DFT results

Al2BPAs2 [P3m1] | vdW-DF | me*: 0.19 mₑ
LiVSe2 [R3m], Mg substituting for V, 1 in 7 | SevenNet-l3i5 (machine-learned potential) | energy of substitution: -0.44 eV
BaAg2Bi2 (100) [P4/nmm], slab thickness = 9.9 Å | HSE | density of states N(E) averaged over approximately EF ± 0.2 eV: 0.417 states/eV per atom
Co3Ag (11-20) [P-6m2], slab thickness = 6.4 Å | GGA-PBEsol | γ_surf: 1.93 J/m²
CsYLuBr7 [Amm2] | AM05 | V/N: 35.3 Å3/atom
AgCu5 (110) [P4/mmm], slab thickness = 5.6 Å | BEEF-vdW (remark: doubtful: it includes the strain energy of another functional's geometry) | γ_surf: 1.18 J/m²
Ba3Si2As4 (001) [C2/c], slab thickness = 12.9 Å | LDA (remark: doubtful: it includes the strain energy of another functional's geometry) | γ_surf: 0.50 J/m²
Co3CuAu5In6 [Cm], long dopant–dopant distance | HSE (remark: doubtful) | net μ_spin per cell: 12.14 μ_B
LaSe2 [C2/m], neutral La vacancy defect, Se-rich limit, 24-atom supercell | PET-MAD-S 1.6 (machine-learned potential) | defect formation enthalpy ΔHf: 2.29 eV
Y2Ni2Sn, thin film exposing the (010) face, film thickness ~11 Å | HISS | density of states N(E) averaged over approximately EF ± 0.2 eV: 0.460 states/eV per atom
YNiCuSi2 [I-4m2], (100) surface, 5.9 Å film | GGA-PBEsol | γ_surf: 1.97 J/m²
MnFe2Co3 (101) [P4/mmm], slab thickness = 10.7 Å | HSE | density of states N(E) averaged over approximately EF ± 0.2 eV: 0.177 states/eV per atom | max. atomic spin moment ms: 4.055 μ_B
Hf5TaRu6 [Immm], neutral Ru on the Hf site (site 2 of 3), simulation box of 24 atoms | r²SCAN | density of states N(E) averaged over approximately EF ± 0.4 eV: 0.493 states/eV per atom
TiIr3 [P6_3/mmc] | r²SCAN | calculated electronic band gap: 0.00 eV
Pd8CdGa3 [P1] | HSE | V/N: 15.2 Å3/atom
Hf6MnZn5 (001) [Immm], slab thickness = 20.5 Å | HISS | density of states N(E) averaged over approximately EF ± 0.2 eV: 0.438 states/eV per atom